{"formula": "La2ZnPtO6", "sg": "P21/c", "xc": "r²SCAN", "gravimetric heat capacity at constant volume (298 K) [J g⁻¹ K⁻¹]": 0.321}
{"formula": "Ca2ZnSbAs", "sg": "P21/m", "xc": "r2SCAN+rVV10", "gravimetric heat capacity at constant volume (298 K) [J g⁻¹ K⁻¹]": 0.348}
{"formula": "Sr-åkermanite (Sr2MgSi2O7)", "sg": "P-421m", "xc": "r²SCAN", "gravimetric heat capacity at constant volume (298 K) [J g⁻¹ K⁻¹]": 0.568}
{"formula": "CsH3P2O6", "sg": "P-1", "xc": "r²SCAN", "gravimetric heat capacity at constant volume (298 K) [J g⁻¹ K⁻¹]": 0.560}
{"formula": "Sr2Bi2O5", "sg": "Pnma", "xc": "r²SCAN", "gravimetric heat capacity at constant volume (298 K) [J g⁻¹ K⁻¹]": 0.285}
{"formula": "Dy2O2(SO4)", "sg": "C2/c", "xc": "r²SCAN", "gravimetric heat capacity at constant volume (298 K) [J g⁻¹ K⁻¹]": 0.346}
{"formula": "Er3BeCrS7", "sg": "P63", "xc": "r²SCAN", "gravimetric heat capacity at constant volume (298 K) [J g⁻¹ K⁻¹]": 0.336}
{"formula": "BaGdFe2O5", "sg": "Pmma", "xc": "r2SCAN+U", "gravimetric heat capacity at constant volume (298 K) [J g⁻¹ K⁻¹]": 0.384}